A neutral Y-on-Sc antisite (8-fold site) in YSc4Ir5 (P4/mmm) (40-atom cell, from the pure elements) was studied in r2SCAN+SOC (remark: doubtful: it includes the strain energy of another functional's geometry), where its formation energy equals 0.9 eV.
Neutral copper at an interstitial site in CrAlF$_{6}$ (#148) (32-atom supercell, referenced to the pure elements) was studied in r²SCAN (remark: doubtful), where its formation energy equals 3.5 eV.
Neutral tellurium on the zirconium site in HfZr$_{2}$NbTe$_{8}$ (#2) (24-atom supercell, referenced to the pure elements) was studied in MS-PBEl (remark: doubtful: it includes the strain energy of another functional's geometry), where its formation energy equals 3.6 eV.
The neutral zinc vacancy in a sheet of YZnPS (32-atom supercell, referenced to the pure elements) was studied in HSE06 (remark: doubtful: it includes the strain energy of another functional's geometry), where its formation energy equals 2.9 eV.
Within PBEsol, a neutral Ra vacancy in Ra2VNbO6 (Fm-3m) (30-atom cell, from the pure elements) (remark: not the ground state) is found to have a formation energy of 4.5 eV.
Within LDA, neutral titanium on the sodium site in sodium lanthanum titanate (NaLaTi$_{2}$O$_{6}$) (#146) (40-atom supercell, referenced to the pure elements) (remark: doubtful: it includes the strain energy of another functional's geometry) is found to have a formation energy of 0.2 eV.
The neutral nitrogen vacancy (next to 2 In, 2 Sc and 2 Y) in YSc$_{4}$In$_{3}$N$_{8}$ (#12) (32-atom supercell, referenced to the pure elements) was studied in r2SCAN+D3(BJ), where its formation energy equals 3.0 eV.
The neutral aluminum vacancy (next to 4 As) in Ga$_{3}$Al$_{2}$PAs$_{4}$ (#1) (30-atom supercell, referenced to the pure elements) was studied in PBEsol (remark: doubtful), where its formation energy equals 3.6 eV.
The neutral arsenic vacancy (site 2 of 2) in In$_{3}$PAs$_{2}$ (#4) (24-atom supercell, referenced to the pure elements) was studied in r²SCAN, where its formation energy equals 2.7 eV.
Within vdW-DF-cx, a neutral In vacancy (site 1 of 2) in In2Ga3PSb4 (Cm) (30-atom cell, from the pure elements) (remark: doubtful: it includes the strain energy of another functional's geometry) is found to have a formation energy of 1.1 eV.
Within r²SCAN, neutral palladium on the indium site (next to 5 In and 6 Pd) in PdIn (#12) (In-rich limit, 30-atom supercell) is found to have a formation energy of 2.1 eV.
Within HSE06, a neutral V vacancy in HfV2P (Cmcm) (24-atom cell, from the pure elements) (remark: doubtful: it includes the strain energy of another functional's geometry) is found to have a formation energy of 3.4 eV.